- TlAg2CeBr6 (R3): HSE06 theoretical band gap 3.52 eV
- La3YCu2O8 (P4mm): r2SCAN theoretical band gap 0.11 eV
- ZrSnSeS3 (Pmn21): HSE06 theoretical band gap 0.78 eV
- MoSi2-type Au2Al (I4/mmm): r2SCAN theoretical band gap 0.00 eV [lab value: Au2Al (phase not stated): band gap 0 eV (metallic, no gap)]
- RbScVCl6 (P-31c): HSE06 theoretical band gap 3.33 eV
- SrPd2Bi2 (P21/m): HSE06 theoretical band gap 0.00 eV [lab value: SrPd2Bi2 (CaBe2Ge2 type, P4/nmm): band gap 0 eV (a metal, no gap)]
- TlMo(AsO4)2 (P-1): HSE06 theoretical band gap 1.62 eV
- TlZnInBr4 (P21/m): HSE06 theoretical band gap 3.65 eV
- Na4Ce3ThS8 (R-3m): HSE06 theoretical band gap 0.00 eV
- Ti4Zn3Al (Pmmm): r2SCAN theoretical band gap 0.00 eV
- C10H24Cl3CuN (P-1): HSE06 theoretical band gap 2.80 eV
- Ni2ZrSi (P63/mmc): r2SCAN theoretical band gap 0.00 eV